Computed values

Q: What does r2SCAN give for Zr3Au4Sn4(111) surface [P-43m] (remark: may be polar)?
A: The surface energy is 1.3 J/m².

Q: What does r2SCAN+rVV10 give for CuInI2(001) surface [I-42d] (remark: perhaps lowered by a distortion)?
A: The surface energy is 0.2 J/m².

Task: estimate the r2SCAN+rVV10 result for Cs4Bi2O5(021) surface [Cmcm].
Answer: surface energy 0.2 J/m²

Task: estimate the r2SCAN result for NaY2OF5(11-20) surface [P3m1].
Answer: surface energy 0.7 J/m²

Task: estimate the r2SCAN+rVV10 result for Cs8PdI6(100) surface [Fm-3m] (remark: may be polar).
Answer: surface energy 0.2 J/m²

Task: estimate the r2SCAN result for Al2CS(110) surface [Pna2_1] (remark: may be polar).
Answer: surface energy 1.4 J/m²

Task: estimate the r2SCAN+rVV10 result for SnNbO4(201) surface [Cmmm] (remark: perhaps lowered by a distortion).
Answer: surface energy 0.5 J/m²

Task: estimate the r2SCAN result for Ac3AsSe3(11-20) surface [R3c].
Answer: surface energy 0.8 J/m²

Task: estimate the r2SCAN result for the (311) surface of Zr2WRu5B2 [P4/mbm].
Answer: surface energy 2.9 J/m²

Q: What does r2SCAN+rVV10 give for Cu2GeTeSe2(001) surface [Cc]?
A: The surface energy is 0.5 J/m².

Task: estimate the r2SCAN result for Ca13Pb2Ti15Tc2O48(010) surface [P1].
Answer: surface energy 1.2 J/m²

Task: estimate the r2SCAN result for the (201) surface of HfTa2Nb2W12Os2 [Cmmm].
Answer: surface energy 3.3 J/m²

Task: estimate the r2SCAN+rVV10 result for Li2Ca6Mg3ZrS12(10-2) surface [C2/m].
Answer: surface energy 0.6 J/m²

Task: estimate the r2SCAN+U+rVV10 result for Cu7O8(100) surface [C2/m].
Answer: surface energy 0.4 J/m²

Q: What does r2SCAN give for the (011) surface of CaNd2Os3Si9 [Fmm2]?
A: The surface energy is 1.5 J/m².

Task: estimate the r2SCAN result for AuSbTe(100) surface [Pnma].
Answer: surface energy 0.1 J/m²